Compound & Symmetry & Case & Functional & Remark & Result \\
\hline
SiH$_{4}$ on AlN(0001) terminated by a 3:1 mix of OH and H$_{2}$O on the top Al atoms & - & coverage 1.00 per nm², intact & HSE06-D3//r2SCAN+rVV10 & not checked against measurements; the slab has an unscreened polarization field; the surface is metastable, as it has a lower form & adsorption energy (negative if bound) -0.26 eV \\
α-Al$_{2}$O$_{3}$ & - & migration of the Zn$_{Al}$–V$_{Al}$ pair, path: the lowest for long-range travel along one line, charge -4 & r2SCAN meta-GGA & the pair may not be bound; a rival form or path lies close; not checked against measurements & migration barrier at a hydrostatic volume change of -1.5% 2.463 eV; migration barrier at a hydrostatic volume change of +1.5% 2.256 eV; migration barrier at -2% biaxial strain in the (001) plane 2.637 eV; migration barrier at +2% biaxial strain in the (001) plane 2.042 eV; migration barrier at -1% strain under uniaxial stress along [100] in the most favourable orientation 2.333 eV; migration barrier at +1% strain under uniaxial stress along [100] in the most favourable orientation 2.222 eV \\
a-In-Ga-O (cation ratio In:Ga = 1:5) & - & Ga atom (bonded to 4 O; 3.81 Å from the defect) at an O vacancy (charge 0; the missing O was bonded to 3 Ga; nearest metals Ga at 1.5 Å, Ga at 1.6 Å, Ga at 2.3 Å, In at 3.1 Å and Ga at 3.4 Å) & r2SCAN meta-GGA & not checked against measurements; a learned potential made the glass; with the core hole its sign may differ & initial-state Ga 1s binding-energy shift (relative to its element's mean in the defect-free film) 0.14 eV; initial-state Ga 1s binding-energy shift (relative to the same atom without the defect) 0.24 eV \\
second activated complex formed as F⁻ breaks the Hf–O bond of Hf(OH)$_{3}$-OHf(OH)$_{3}$ (a cluster mimicking HfO$_{2}$) in aqueous solution & - & 3 further explicit waters, etchant at 1 mol/L, a path on which the metal first binds the new group; at this point: Hf-O breaks & ωB97M-V/SMD//B3LYP-D4 & - & Hf-O Wiberg bond order (bond to the leaving group) 0.07; intrinsic atomic orbital charge on the central Hf 1.76 e; intrinsic atomic orbital charge on the leaving O -0.88 e \\
β-Si$_{3}$N$_{4}$(0001) with 6.0 NH$_{2}$ and 6.0 NH per nm², after adsorbing 4.0 HCl per nm² & - & 1.50 nm² cell & r2SCAN+rVV10 & - & number of broken back bonds in the cell 0.0 \\
SiH2Cl2 adsorbed on Si-terminated tetragonal WSi2(112) & - & - & optB88-vdW//rev-vdW-DF2 & the same calculation in rev-vdW-DF2 missed its lab check on binding energies & harmonic free energy of adsorption at 10 Pa (200 °C) 0.70 eV; harmonic free energy of adsorption at 10 Pa (300 °C) 0.93 eV; harmonic free energy of adsorption at 10 Pa (400 °C) 1.15 eV \\
gas-phase formation of Ir(SiH$_{3}$)(CO)$_{3}$ and SiH$_{3}$CH$_{2}$CHCH$_{2}$ from Ir(CH$_{2}$CHCH$_{2}$)(CO)$_{3}$ and Si$_{2}$H$_{6}$ by silylation & - & - & r2SCAN-D4//ωB97X-D3(BJ) & not checked against measurements; DFT didn't confirm the whole path; part of the path wasn't followed, so the barrier may be higher & transition-state enthalpy at 298 K (relative to the separated reactants, singlet path, step 2 of 2) 73.0 kJ/mol \\
β-SiC & - & Si vacancy, charge +2, no free-carrier scattering & r2SCAN + T-matrix and Boltzmann transport & this method missed its lab check on dopants that give free carriers; the defect's scattering is probably a little low; may not be converged in the phonon mesh; the change in the bonds probably reaches beyond the atoms calculated; rough, as its electronic state depends on the k-points; a lower structure may have been missed; this charge state may not be the stable one & threshold defect concentration (lowering the lattice thermal conductivity at 300 K by 10%) 3.2e+18 cm⁻³; threshold defect concentration (lowering the lattice thermal conductivity at 300 K by 50%) 4.6e+19 cm⁻³ \\
hexagonal GaN & - & copper substitutional on gallium (Cu$_{Ga}$) & DD-RSH-CAM & - & distance from the Cu atom to its nearest neighbour, N (charge +1) 1.90 Å; displacement of the Cu atom from the lattice site (charge +1) 0.05 Å; distance from the Cu atom to its nearest neighbour, N (charge 0) 1.95 Å; displacement of the Cu atom from the lattice site (charge 0) 0.18 Å; distance from the Cu atom to its nearest neighbour, N (charge -1) 1.97 Å; displacement of the Cu atom from the lattice site (charge -1) 0.03 Å \\
TiN(111), with a full layer of O in the places of the next N, and H on one O in three & - & surface O atom (bonded to 3 Ti, and to Zr of the adsorbate; 0.1 Å above the adsorbate-free surface's top heavy atom) beside intact adsorbed ZrCl4, coverage 1.08 per nm² & r2SCAN ΔSCF on r2SCAN+rVV10 geometries & its lab check passed, but had no case like this; an idealized termination & core-level O 1s binding energy (from the Fermi level, calibrated to one measured line) 531.35 eV \\
the gas-phase dissociative ionization e⁻ + InMe(acac) → In(acac)⁺ + CH3 + 2 e⁻ & - & acac: acetylacetonato & r2SCAN-D4//ωB97X-D3(BJ) & not checked against measurements & thermochemical threshold energy at 0 K 8.57 eV \\
alpha-quartz SiO$_{2}$ & - & zinc interstitial (Zn$_{i}$) & r2SCAN meta-GGA & - & Bader charge of the Zn atom (defect charge +2) 1.41 e; Bader charge of the Zn atom (defect charge +1) 0.82 e; Bader charge of the Zn atom (defect charge 0) 0.37 e; Bader charge of the Zn atom (defect charge -2) 0.27 e \\
gaseous In(OEt) & - & name: ethoxoindium & ωB97X-D3(BJ) & - & Hirshfeld charge on the In atom 0.36 e; Hirshfeld charge on the ethoxo ligand -0.36 e \\
InGaZnO$_{4}$ & #10 & zinc on the indium site (Zn$_{In}$), with its cations ordered, on the In site with 6 O neighbours at a mean 2.19 Å, net spin 1 μB at charge 0 and 0 μB at charge -1, in a metastable form at charge -1 & HISS & this method missed its lab check & transition level above valence band (0/-1) 0.97 eV; transition level below conduction band (0/-1) 3.07 eV \\
amorphous Ga-Zn oxide (Ga:Zn = 1:2) & - & Zn atom (bonded to 4 O; 3.91 Å from the defect) at an O vacancy (charge +2; the missing O was bonded to 1 Ga and 2 Zn; nearest metals Zn at 2.5 Å, Zn at 2.5 Å, Ga at 2.9 Å, Ga at 3.1 Å and Ga at 3.4 Å) & r2SCAN meta-GGA & such values missed their lab check; a learned potential made the glass; includes a lasting rearrangement of the glass & quadrupole coupling C_Q of ⁶⁷Zn 30.2 MHz; field-gradient asymmetry η 0.59 \\
hydroxylated monoclinic HfO2(-111), with 2.3 terminal OH and 2.3 bridging OH per nm² & - & band of the Hf-O stretch of O bonded to Hf and Si (mixed with the skeletal bend at Si bonded to three C and O; one mode per cell) at the reacting site after the step O-H* + SiMe3Cl → O-SiMe3* + HCl, 1.3 nm² cell & r2SCAN+rVV10 & the product may have lower forms & mean length of the stretching bonds 2.005 Å; Cartesian force constant between the bond's two atoms (along the bond) 12.3 eV/Å² \\
reaction Ru(EtCp)2* → Ru(EtCp)* + (EtCp)* on Ru(0001) precovered with 0.6 (EtCp) per nm² & - & 1.59 nm² cell & r2SCAN+rVV10//rev-vdW-DF2 & the same calculation in rev-vdW-DF2 missed its lab check on clean surfaces' barriers; the clean surface's value is doubtful; DFT didn't follow the whole path & energy of the transition state less that on the clean surface, both relative to the gas -0.08 eV \\
interstitial nitrogen at the coincidence interface joining Si-terminated CoSi$_{2}$(111) and Ta-terminated WC-type TaN(0001) & - & one solute atom per 0.86 nm², matched at 7:12 surface cells, rotated by 10.9°, TaN strained by -2.2% and -2.2% & r2SCAN meta-GGA & not checked against measurements; an idealized interface, with no sites tried inside the TaN & segregation energy from an interstitial site in bulk CoSi2 (negative if bound) (most stable site) -2.54 eV \\
gaseous Co(MeCp)(CO)2 & - & name: dicarbonyl(methylcyclopentadienyl)cobalt & PBE0-D3(BJ)//ωB97X-D3(BJ) & not checked against measurements; the double hybrid and the other functionals disagree & adiabatic electron affinity 0.59 eV; anion vertical detachment energy 1.19 eV \\
monoclinic P21/c HfO$_{2}$ with 12.5% of the cation sites substituted by W and 6.25% left vacant for charge compensation & - & stress-free, one quasi-random Hf26W4O64 cell & DFT (PBEsol) & not checked against measurements & shortest edge of the pseudocubic cell 5.092 Å; middle edge of the pseudocubic cell 5.145 Å; longest edge of the pseudocubic cell 5.274 Å \\
clean Ru(0001) surface versus an a-HfO$_{2}$ surface with 6.7 OH groups per nm² & - & initial uptake of MoO2Cl2 after the inhibitor 3-hexyne (100 Pa; a full layer wherever it stays), precursor at 10 Pa & transition-state theory on rev-vdW-DF2//r2SCAN+rVV10 (no better than guessing on published processes) & this method missed its lab check on sticking probabilities; first steps on ideal surfaces, not a film's selectivity; one patch of a glass that a learned potential made; the limits are for a further step that takes 1 s or no time; this approach missed its lab check on selectivity; uptake on Ru(0001) is rough & lower limit of log10 of the uptake rate on Ru(0001) over that on HfO2 (250 °C) -13.8; lower limit of log10 of the uptake rate on Ru(0001) over that on HfO2 (400 °C) -14.6; lower limit of log10 of the uptake rate on Ru(0001) over that on HfO2 (550 °C) -14.7; upper limit of log10 of the uptake rate on Ru(0001) over that on HfO2 (250 °C) -8.4; upper limit of log10 of the uptake rate on Ru(0001) over that on HfO2 (400 °C) -7.4; upper limit of log10 of the uptake rate on Ru(0001) over that on HfO2 (550 °C) -6.3 \\
T-phase (P4mm) PbTiO$_{3}$ (001) layer between two grounded Pd (001) contacts & - & 16 cation planes thick, ending in TiO2 below and PbO above, fcc Pd strained to fit the film, abrupt single-domain model & RPBE on r2SCAN+rVV10 geometries & not checked against measurements; carriers spilled into the film in r2SCAN+rVV10, so barriers and fields reflect a pinned band edge, not the interface; such voltages were far off in lab checks, mostly with the wrong sign & built-in voltage (top electron barrier minus bottom, at zero displacement field) 0.70 V \\
cation-anion co-doped m-HfO$_{2}$ (P21/c), Sc on 12.5% of cation sites, F on 6.25% of anion sites & - & stress-free, one quasi-random Hf28Sc4O60F4 cell & r2SCAN meta-GGA & not checked against measurements & mean optical permittivity 4.41 \\
(111) face of silicon with one hydrogen atom chemisorbed on each outermost atom & - & band of the C-H stretch of CH2 bonded to C and N (the lower in wavenumber of 2 such; 3 modes per cell) at the reacting site after the step Si-H* + Hf(NEtMe)4 → Si-Hf(NEtMe)3* + HNEtMe, 1.2 nm² cell & r2SCAN+rVV10 & the product may have lower forms & mean length of the stretching bonds 1.102 Å; Cartesian force constant between the bond's two atoms (along the bond) 27.0 eV/Å² \\
MoOCl$_{2}$(a) → MoCl$_{2}$(a) + O(a) on the Si-terminated (110) face of Mo$_{5}$Si$_{3}$ & - & - & harmonic transition-state theory on r2SCAN+rVV10//rev-vdW-DF2 & the same calculation in rev-vdW-DF2 missed its lab check on barriers & log10 of the forward rate constant in s⁻¹ (200 °C) 4.5; log10 of the forward rate constant in s⁻¹ (300 °C) 6.1; log10 of the forward rate constant in s⁻¹ (400 °C) 7.1; log10 of the backward rate constant in s⁻¹ (300 °C, per site at unit coverages) -0.5 \\
gaseous LuCl & - & name: lutetium monochloride & ωB97X-D3(BJ) & - & Hirshfeld charge on the Lu atom 0.30 e; Hirshfeld charge on the Cl atom -0.30 e \\
a-In-Ga-Zn-O (In:Ga:Zn = 2:3:1) containing an H_i defect & - & 174-atom sample no. 6, Fermi level at the conduction band minimum, against ½H2 & HSE06 hybrid DFT & a learned potential made the glass; not checked against measurements & formation energy at the most stable site (charge +1) -0.93 eV; formation energy at the most stable site (charge -1, counting only the hydride at -1) 0.34 eV \\
amorphous In-Ga-Zn oxide (In:Ga:Zn = 1:1:4) & - & Ga atom (bonded to 4 O; 2.31 Å from the defect) at interstitial H (charge -1; as H on metal; nearest metals Ga at 1.5 Å, Ga at 2.3 Å, Zn at 2.5 Å, Zn at 3.0 Å and Ga at 3.1 Å) & LAK on r2SCAN geometries & such values missed their lab check; a learned potential made the glass; usually not the lowest form at this charge & quadrupole coupling C_Q of ⁷¹Ga -10.0 MHz \\
NiSi2 & Fm-3m & interstitial Ni & r2SCAN meta-GGA & not checked against measurements; an unusually small prefactor, for which the harmonic approximation is untested & Vineyard attempt frequency 0.051 THz \\
gas-phase ion-pair formation e⁻ + SiMe3(acac) → SiMe3⁺ + acac⁻ + e⁻ & - & acac: acetylacetonato & B2GP-PLYP-D3(BJ)//ωB97X-D3(BJ) & not checked against measurements & thermochemical threshold energy at 0 K 7.63 eV \\
clean NiAl(110) & - & surface Al atom (bonded to 6 Ni and 4 Al, and to Br of the adsorbate; level with the adsorbate-free surface's top heavy atom) beside adsorbed atomic Br, coverage 1.08 per nm² & r2SCAN+rVV10 & - & shortest bond length Al-Ni 2.42 Å; longest bond length Al-Ni 2.59 Å; shortest bond length Al-Al 2.84 Å; longest bond length Al-Al 2.98 Å; bond length Al-Br (to the adsorbate) 2.53 Å \\
gas-phase reaction Hf(MeCp)2(CH3)2 + Si(NH2)4 → Hf(NHSi(NH2)3)(MeCp)(CH3)2 + MeCpH & - & second reactant: a molecular model of an amino group; surface modeled: silicon nitride; MeCpH: 1-methylcyclopentadiene & ωB97M-V//ωB97X-D3(BJ) & not checked against measurements; the new group bends back onto the metal, which a surface may not allow & reaction enthalpy at 298 K 41.9 kJ/mol; Gibbs energy of reaction at 100 °C and 1 bar 31.6 kJ/mol; Gibbs energy of reaction at 200 °C and 1 bar 29.8 kJ/mol; Gibbs energy of reaction at 300 °C and 1 bar 28.3 kJ/mol; Gibbs energy of reaction at 400 °C and 1 bar 27.0 kJ/mol \\